We ran HSE06 on r²SCAN geometries on a Ga atom (bonded to 4 O; 3.41 Å from the defect) at an O vacancy holding two H (charge +2; as one H on metal and a hydroxyl; the missing O was bonded to 2 Ga and 1 Zn; nearest metals Zn at 1.7 Å, Ga at 1.8 Å, Ga at 3.1 Å, Ga at 3.3 Å and Ga at 3.3 Å) in amorphous Ga-Zn oxide (Ga:Zn = 2:1) (remark: such values missed their lab check; a learned potential made the glass; includes a lasting rearrangement of the glass) and found that its quadrupole coupling C_Q of ⁷¹Ga is 17.2 MHz.
We ran LAK on r²SCAN geometries on a Ga atom (bonded to 4 O at 1.81 to 1.87 Å) (the 2nd highest in coupling of 3 such) in amorphous In-Ga-Zn oxide (In:Ga:Zn = 1:4:1) (defect-free, quenched sample 6) (remark: such values missed their lab check; a learned potential made the glass; the sign means little, as η is near 1) and found that its quadrupole coupling C_Q of ⁷¹Ga is -11.2 MHz.
When a Ga atom (bonded to 5 O; 2.18 Å from the defect) at an O vacancy holding one H (charge +1; as H on metal; the missing O was bonded to 2 Ga and 1 Zn; nearest metals Ga at 1.8 Å, Ga at 2.2 Å, Zn at 2.4 Å, Ga at 2.9 Å and Ga at 3.1 Å) in amorphous GaZnO_x (Ga/Zn = 5/1) is calculated with r²SCAN (remark: such values missed their lab check; a learned potential made the glass), the quadrupole coupling C_Q of ⁷¹Ga is 24.8 MHz and the field-gradient asymmetry η is 0.64.
We ran HSE06 on r²SCAN geometries on a Ga atom (bonded to 4 O; to 5 O without the defect; 2.13 Å from the defect) at an O vacancy holding two H (charge +2; as one H on metal and a hydroxyl; the missing O was bonded to 3 Ga; nearest metals Ga at 1.8 Å, Ga at 2.1 Å, Ga at 2.1 Å, Ga at 3.1 Å and Ga at 3.6 Å) in amorphous InGaO_x (In/Ga = 1/5) (remark: such values missed their lab check; a learned potential made the glass) and found that its quadrupole coupling C_Q of ⁷¹Ga is 39.2 MHz.
When a Ga atom (bonded to 4 O at 1.81 to 1.93 Å) in amorphous GaZnO_x (Ga/Zn = 1/5) (defect-free, quenched sample 3) is calculated with r²SCAN with semicore states (remark: such values missed their lab check; a learned potential made the glass), the quadrupole coupling C_Q of ⁷¹Ga is -21.7 MHz.
We ran r²SCAN on a Ga atom (neighbours O at 1.79, 1.82 and 1.84 Å; H at 1.63 Å; nearest metal In at 3.06 Å; 1.63 Å from the defect) at interstitial H (charge -1; as H on metal; nearest metals Ga at 1.6 Å, In at 1.9 Å, Ga at 2.9 Å, Ga at 3.3 Å and In at 3.6 Å) in amorphous InGaO_x (In/Ga = 1/2) (remark: such values missed their lab check; a learned potential made the glass; usually not the lowest form at this charge) and found that its quadrupole coupling C_Q of ⁷¹Ga is 15.6 MHz and its field-gradient asymmetry η is 0.27.
We ran r²SCAN on a Ga atom (bonded to 4 O; 2.47 Å from the defect) at an O vacancy holding two H (charge +2; as one H on metal and a hydroxyl; the missing O was bonded to 1 In, 1 Ga and 1 Zn; nearest metals Zn at 1.9 Å, Ga at 2.1 Å, In at 2.9 Å, Ga at 3.3 Å and Ga at 3.3 Å) in amorphous In-Ga-Zn oxide (In:Ga:Zn = 1:2:1) (remark: such values missed their lab check; a learned potential made the glass) and found that its quadrupole coupling C_Q of ⁷¹Ga is -21.6 MHz and its field-gradient asymmetry η is 0.88.
We ran LAK on r²SCAN geometries on a Ga atom (bonded to 4 O; 3.80 Å from the defect) at an O vacancy (charge 0; the missing O was bonded to 3 In; nearest metals In at 1.7 Å, In at 2.0 Å, In at 2.3 Å, Ga at 3.0 Å and Ga at 3.5 Å) in amorphous In-Ga-Zn oxide (In:Ga:Zn = 3:2:1) (remark: such values missed their lab check; a learned potential made the glass) and found that its quadrupole coupling C_Q of ⁷¹Ga is 14.8 MHz.
When a Ga atom (bonded to 4 O; 3.52 Å from the defect) at an O vacancy holding two H (charge 0; as two H on metals; the missing O was bonded to 2 Ga and 1 Zn; nearest metals Ga at 1.8 Å, Zn at 2.0 Å, Zn at 3.0 Å, Zn at 3.1 Å and Ga at 3.2 Å) in amorphous Ga-Zn oxide (Ga:Zn = 1:1) is calculated with HSE06 on r²SCAN geometries (remark: such values missed their lab check; a learned potential made the glass; includes a lasting rearrangement of the glass; the sign means little, as η is near 1), the quadrupole coupling C_Q of ⁷¹Ga is 12.5 MHz.
When a Ga atom (bonded to 5 O; to 4 O without the defect; 3.76 Å from the defect) at an O vacancy (charge 0; the missing O was bonded to 3 Ga; nearest metals Ga at 1.4 Å, Ga at 1.7 Å, Ga at 2.3 Å, Ga at 3.0 Å and Ga at 3.6 Å) in amorphous Ga2O3 is calculated with HSE06 on r²SCAN geometries (remark: such values missed their lab check; a learned potential made the glass), the quadrupole coupling C_Q of ⁷¹Ga is -18.3 MHz.
We ran r²SCAN on a Ga atom (neighbours O at 1.82, 1.83, 1.83 and 1.94 Å; nearest metal Ga at 3.00 Å; 3.17 Å from the defect) at interstitial H (charge +1; as a hydroxyl; nearest metals In at 2.5 Å, In at 2.6 Å, In at 2.7 Å, In at 2.7 Å and Ga at 3.2 Å) in amorphous InGaO_x (In/Ga = 2/1) (remark: such values missed their lab check; a learned potential made the glass) and found that its quadrupole coupling C_Q of ⁷¹Ga is 21.1 MHz and its field-gradient asymmetry η is 0.89.
We ran r²SCAN on a Ga atom (bonded to 5 O; 3.25 Å from the defect) at an O vacancy (charge +2; the missing O was bonded to 3 In; nearest metals In at 2.7 Å, In at 2.7 Å, Ga at 2.8 Å, In at 2.9 Å and In at 3.2 Å) in amorphous InGaO_x (In/Ga = 1/1) (remark: such values missed their lab check; a learned potential made the glass) and found that its quadrupole coupling C_Q of ⁷¹Ga is -17.5 MHz and its field-gradient asymmetry η is 0.81.